Calculated properties

compound, symmetry, system, theory, result, experiment
SnGe₇B₂₄, No. 8, -, HSE06, calculated band gap with SOC 2.12 eV; mass density 4.25 g/cc; formation energy with respect to competing phases 24 meV/atom, -
gallium phosphide (GaP), No. 58, "temperature: 300, bands: hse06, carriers: holes, doping: 19", derived from HSE06 and from r2SCAN's bands fitted to HSE06's (with spin-orbit coupling), calculated band gap with SOC 2.13 eV, "GaP (cubic (Td)): band gap = 2.35 eV (single crystal, indirect)"
silver copper vanadium telluride (Ag₃Cu₃V₂Te₈), No. 160, "temperature: 600, carriers: electrons, doping: 19", r2SCAN's bands with HSE06's correction to the gap (with spin-orbit coupling), calculated band gap with SOC 1.07 eV, -
Ga₅As₅H₅I₂BrCl₂, No. 156, "gap: HSE06, wavelength: 589, thickness: 500", HSE06 (with r2SCAN's spin-orbit coupling added), calculated band gap with SOC 0.93 eV; calculated difference between the minimum direct and fundamental band gaps including spin–orbit coupling 0.00 eV, -
rhodium iridium vanadium oxide (RhIr₂V₃O₁₂), No. 44, -, r2SCAN+U, calculated band gap with SOC 0.55 eV, -
BaB₂Se₆, No. 64, "temperature: 300, bands: hse06, carriers: holes, doping: 19", derived from HSE06 and from r2SCAN's bands fitted to HSE06's (with spin-orbit coupling), calculated band gap with SOC 2.62 eV, -
CuAgP4, P21, "temperature: 600, carriers: holes, doping: 19", r2SCAN's bands with HSE06's correction to the gap (with spin-orbit coupling), calculated band gap with SOC 1.46 eV, -
B₂O₃, No. 63, -, derived from HSE06 and from r2SCAN's bands fitted to HSE06's (with spin-orbit coupling), calculated band gap with SOC 7.33 eV, B2O3 (amorphous): optical gap = 7.2 eV
Ca₄ZrTi₃Si₄O₂₀, No. 2, -, PBE0, calculated band gap with SOC 5.69 eV; mass density 3.64 g/cc, -
titanium tin oxide (TiSn₇O₁₆), No. 71, -, r2SCANh, calculated band gap with SOC 3.35 eV; mass density 6.68 g/cc; formation energy with respect to competing phases 15 meV/atom, -
Rb4LiSn8TeBr3Cl16, P1, -, HSEsol, calculated band gap with SOC 2.95 eV; mass density 3.68 g/cc; formation energy with respect to competing phases 33 meV/atom, -
lanthanum actinium aluminum oxide (LaAc₃Al₄O₁₂), No. 229, -, HSE06, calculated band gap with SOC 5.26 eV; mass density 8.27 g/cc; formation energy with respect to competing phases 7 meV/atom, -
CdGa25P25S, R3, -, r2SCANh, calculated band gap with SOC 2.29 eV; mass density 4.18 g/cc; formation energy with respect to competing phases 17 meV/atom, -
Ge₈Te₇Se, No. 160, -, HSE06, calculated band gap with SOC 0.53 eV, -